Calculated properties

crystal, space group, system, method, remark, result
m-hafnia, -, "W_Hf defect, net spin 2 μB at charge -2 and 1 μB at charge -3, in a metastable form at charge -2", r²SCAN, one charge is never the lowest (negative U); the same atoms are lower as another defect; one vibration describes it poorly; the host also self-traps holes; such values missed their lab check, 0 K emission peak width (FWHM) for capture of a VBM hole by the -3 charge state 0.43 eV
silicon, -, "Ta_i defect, net spin 2 μB at charge +1 and 1 μB at charge 0", HISS, the spin is unsure; such values missed their lab check, "spectral width of the emission at T = 0 K (e⁻ capture, initial q = +1) 0.11 eV; 0 K emission peak width (FWHM) for capture of a VBM hole by the 0 charge state 0.11 eV"
4H-silicon carbide, -, "Cu_Si defect, on the hexagonal site of Si, net spin 3 μB at charge 0 and 2 μB at charge -1", r²SCAN, such values missed their lab check, "spectral width of the emission at T = 0 K (e⁻ capture, initial q = 0) 0.32 eV; 0 K emission peak width (FWHM) for capture of a VBM hole by the -1 charge state 0.32 eV"
β-silicon nitride, No. 176, "Fe_i defect, net spin 4 μB at charge +2 and 3 μB at charge +1", HSE06, such values missed their lab check, "spectral width of the emission at T = 0 K (e⁻ capture, initial q = +2) 0.55 eV; 0 K emission peak width (FWHM) for capture of a VBM hole by the +1 charge state 0.56 eV"